Crystal & Space group & Theory & Remark & Formation energy per atom [eV per atom] & expt. \\
\hline
SnPbSSe & #156 & LDA & - & -0.42 & - \\
YFe$_{7}$Co$_{3}$ & #167 & PBE & - & 0.16 & - \\
RuCoTiSi6 & I4mm & PBEsol & - & -0.41 & - \\
Si$_{3}$Sb$_{4}$ & #220 & PET-OMat-S (machine-learned potential) & - & 0.32 & - \\
MgSiN$_{2}$ & #156 & PET-OMat-S (machine-learned potential) & - & -0.88 & - \\
WMo3Te8 & Pmm2 & LDA & doubtful: it includes the strain energy of another functional's geometry & -0.23 & - \\
CdSnTeSe & #187 & vdW-DF-C09 & - & -0.18 & - \\
BaSrZr$_{2}$S$_{6}$ & #187 & PBE & - & -1.70 & - \\
L12 Fe3Pt & Pm-3m & PET-OMat-S (machine-learned potential) & - & -0.08 & - \\
HfSSe & #156 & PBE+D3(BJ) & - & -1.52 & - \\
RuIr$_{2}$Co$_{2}$ & #139 & PBE & doubtful: it includes the strain energy of another functional's geometry & 0.04 & - \\
Co$_{3}$Al & #164 & r²SCAN & not the ground state; doubtful: it includes the strain energy of another functional's geometry & -0.06 & - \\
Hf$_{2}$Zr$_{2}$GeO$_{10}$ & #166 & r²SCAN & doubtful: it includes the strain energy of another functional's geometry & -3.15 & - \\
stishovite (SiO2) & P42/mnm & PBE+D3 & doubtful: it includes the strain energy of another functional's geometry & -2.73 & formation enthalpy = -874.4 kJ/mol (stishovite, 298 K) \\
SrPbTi2O6 & Pmn21 & PBE & - & -2.71 & - \\
Al$_{6}$N$_{5}$P & #8 & PBE & - & -1.09 & - \\
LaNi$_{5}$Sn & #194 & PBE & - & -0.34 & - \\
TaTi$_{3}$Si$_{2}$Ge$_{2}$ & #47 & PET-OMat-S (machine-learned potential) & - & -0.40 & - \\
Ga$_{5}$AlN$_{6}$ & #156 & rSCAN & doubtful: it includes the strain energy of another functional's geometry & -0.78 & - \\
Li$_{4}$GeSiTe$_{6}$ & #8 & r²SCAN+rVV10 & doubtful: it includes the strain energy of another functional's geometry & -0.59 & - \\
Sc$_{4}$InN$_{5}$ & #166 & LDA & doubtful: it includes the strain energy of another functional's geometry & -1.83 & - \\
TiO$_{2}$ & #180 & PBEsol & - & -3.01 & TiO2 (phase not stated): formation enthalpy = -938.7 kJ/mol (298 K) \\
NbMnIrNi & #25 & MACE-MPA-0 (machine-learned potential) & - & -0.26 & - \\
Ni$_{3}$Tl$_{2}$Ga & #194 & PBE & - & 0.10 & - \\